DFT results

Crystal  Space group  Case  Method  Remark  Result
w-boron nitride (11-20) surface  P6_3mc  7.7-Å-thick slab  PET-OMat-S (machine-learned potential)  -  surface energy 2.3 J/m2
α-ZrSi  Pnma  (001) surface, 7.9 Å film  r2SCAN meta-GGA  -  surface energy 2.4 J/m2
MoGeSi  I4mm  (110) surface, 11.5 Å film  vdW-DF-C09  doubtful: it includes the strain energy of another functional's geometry  surface energy 2.4 J/m2
Sb8Te3Se2S7  Pm  -  PBEsol+D3  doubtful: it includes the strain energy of another functional's geometry  energy of formation -0.3 eV/atom
CoPt2Cu  Pmmm  -  r2SCAN meta-GGA  -  net moment 0.7 μB/atom
Pd2Au3Sb2Si3  P2/m  -  DFT (PBEsol)  -  energy of formation -0.1 eV/atom
aluminum nitride (AlN)  Fm-3m  carbon at the nitrogen position, 12.5% C doping  r2SCAN meta-GGA  doubtful: the moment doesn't fit the electron count, so bands are partly filled on this k-mesh  net spin moment of the cell 0.713 μB; largest spin moment on one atom 0.270 μB
AuZnGa  P31m  -  DFT (PBEsol)  -  density of states within about 0.4 eV of the Fermi level 0.278 states/eV per atom